Task: estimate the PBEsol+DMFT result for tetragonal Ru2NdP2 [No. 139] (remark: not the ground state; 4f levels left out).
Answer: theoretical band gap Eg 0.00 eV